Calculated properties

Compound & Case & Theory & Remark & Common logarithm of the net per-site reaction rate in s⁻¹ at 150 °C, competition from other reactions ignored & Common logarithm of the net per-site reaction rate in s⁻¹ at 250 °C, competition from other reactions ignored & Common logarithm of the net per-site reaction rate in s⁻¹ at 350 °C, competition from other reactions ignored \\
\hline
bare TiN(100) slab & reaction Ru(C6H6)(chd) → Ru(chd)* + C6H6* (Ru(C6H6)(chd) = (benzene)(1,3-cyclohexadiene)ruthenium) at a full inhibitor layer of butanethiol (bound by BuSH → C4H9S* + ½ H2; 5.6 per nm²), at a gas pressure of 10 Pa, in a 1.78 nm² simulation cell & transition-state theory on optB88-vdW//r2SCAN+rVV10 & not checked against measurements; from a constrained structure, not a true saddle; its electronic state is in doubt; the final products' energy is unknown; the inhibitors move aside, over an unknown barrier; the reference layer relaxed to a lower form; with estimated vibrations & -71.3 & -57.8 & -48.7 \\